Calculated properties

A C atom (in C3H6O2; bonded to 2 H and 2 C) of reacted EtCOOH (inserted into a surface Si-Si bond) on silicon (100) surface (2×1) whose dimers each carry one hydrogen atom and one OH group, with all the groups on the same side of the row (adsorption density 0.85 nm⁻²) was studied in PBEsol ΔSCF on r2SCAN+rVV10 geometries (remark: other products may be lower), where its carbon 1s ionisation energy referred to the adsorbate-free surface's vacuum level after calibration against a single measured line equals 289.51 eV. A C atom (bonded to 3 H and C; C-C 1.53 Å) of intact adsorbed ZnEt2 on bare Mo(110) surface (adsorption density 0.89 nm⁻²) was studied in PBEsol ΔSCF on r2SCAN+rVV10 geometries (remark: its lab check passed, but had no case like this; at best metastable, as a reacted form is lower; a charge-transfer final state, so the main line may lie higher), where its EB(C 1s) (EF = 0, calibrated to one experimental line) equals 284.36 eV. A C atom (bonded to 3 F and C) of intact adsorbed CF3COOH on bare Ir(111) surface (adsorption density 0.98 nm⁻²) was studied in PBEsol ΔSCF on r2SCAN+rVV10 geometries (remark: its lab check passed, but had no case like this), where its EB(C 1s) (EF = 0, calibrated to one experimental line) equals 290.79 eV. A C atom (in C4H10Ga; bonded to 2 H, C and Ga) of reacted GaEt3 (split into C4H10Ga (on Si and Ti) and C2H5 (on Si and Ti)) on clean (001) face of TiSi2 in the C54 structure (adsorption density 0.64 nm⁻²) was studied in RPBE ΔSCF on r2SCAN+rVV10 geometries (remark: its lab check passed, but had no case like this; the thin slab distorts; the surface is metastable, as it has a lower form; other products may be lower), where its EB(C 1s) (EF = 0, calibrated to one experimental line) equals 284.54 eV.